Task: estimate the DFT (PBEsol) result for the band of the symmetric C-H stretch of CH3 bonded to C (2 modes per cell) at the reacting site after the step O-H* + SiMe3(NEt2) → O-SiMe2(NEt2)* + CH4 on a-SiO$_2$ (4.1 OH/nm²) (cell area 1.5 nm²) (remark: one small patch, and a learned potential made the glass; the product may have lower forms).
Answer: mean bond length ⟨r⟩ of the stretching bonds 1.103 Å

Q: What does DFT (PBEsol) give for the band of the Si-H stretch of SiH bonded to three Si (2 modes per cell) at the reacting site before the step Br* + H* → HBr(g) (at two bonded surface atoms (Ge-Br and Ge-H)) on otherwise H-passivated (110) surface of Si (cell area 1.3 nm²)?
A: The mean bond length ⟨r⟩ of the stretching bonds is 1.505 Å.

Task: estimate the DFT (PBEsol) result for the band of the Hf-O stretch of OH bonded to Hf (mixed with the torsion of OH bonded to Hf; one mode per cell) at the reacting site before the step O-H* + AlMe3 → O-AlMe2* + CH4 on hydroxylated monoclinic HfO$_2$($\bar{1}$11) with terminal and bridging OH densities of 2.3 and 2.3 nm⁻² respectively (cell area 1.3 nm²).
Answer: mean bond length ⟨r⟩ of the stretching bonds 2.049 Å

Q: What does HSE06-D3(BJ) give for the band of the symmetric N-H stretch of hydrogen-bonded NH2 bonded to Si (one mode per cell) at the reacting site after the step N-H* + SiMe3(NMe2) → N-SiMe3* + HNMe2 on β-phase Si$_3$N$_4$ (10$\bar{1}$0) surface with areal densities of 4.5 NH$_2$/nm² and 4.5 NH/nm² (cell area 1.3 nm²) (remark: the product may have lower forms)?
A: The mean bond length ⟨r⟩ of the stretching bonds is 1.015 Å.

Task: estimate the r2SCAN+rVV10 result for the band of the symmetric Pt-C stretch of CH3 bonded to Pt (one mode per cell) at the reacting site after the step Pt(MeCp)Me3 → C9H15Pt* + H* (Pt(MeCp)Me3 dissociates at a C-H bond of the ring's methyl) on O/Ir(111) at θ = 1/4 ML, fcc hollow sites, (2×2) (cell area 1.0 nm²) (remark: the product may have lower forms).
Answer: mean bond length ⟨r⟩ of the stretching bonds 2.047 Å, interatomic force constant along the bond axis, from the Cartesian Hessian 10.8 eV/Å² and contribution of the assigned motion to the band 70 %

Task: estimate the r2SCAN+rVV10 result for the band of the C-C stretch of CH bonded to two C and Ru (the 3rd highest in wavenumber of 4 such; one mode per cell) at the reacting site after the step RuCp2 → C10H9Ru* + H* (RuCp2 dissociates at a C-H bond of a ring) on bare Ru(0001) (1.0 nm² cell) (remark: the product may have lower forms).
Answer: mean bond length ⟨r⟩ of the stretching bonds 1.429 Å and interatomic force constant along the bond axis, from the Cartesian Hessian 27.8 eV/Å²

Q: What does DFT (PBEsol) give for the band of the antisymmetric Si-C stretch of CH3 bonded to Si (mixed with the Al-O stretch of OH bonded to two Al; rock of CH3 bonded to Si; 2 modes per cell) at the reacting site before the step O-SiMe3* + TiCl4 → O-TiCl3* + SiMe3Cl (earlier: SiMe3(NMe2) binds at O-H and loses NMe2 as HNMe2) on hydroxylated α-Al$_2$O$_3$(0001) slab bearing 15.3 bridging OH per square nanometer of surface (cell area 1.4 nm²)?
A: The mean bond length ⟨r⟩ of the stretching bonds is 1.886 Å.